crystal  space group  system  functional  remark  calculated band gap [eV]
HfZr₂S₆  P3̄m1  (112̄0) surface, 7.0 Å film  DFT (r2SCAN)  doubtful: the cells may differ in a second way, such as a distortion that only some of them made, so their differences needn't come from the stated change  1.35
CeCoSb₂  P4/nmm  (100) surface, 8.6 Å film  DFT (LDA)  -  0.00
CaCl2  -  (101) film, about 14 Å thick  HISS  -  7.09
Y5ScNi2Zn4  C2/m  -  DFT (r2SCAN)  -  0.00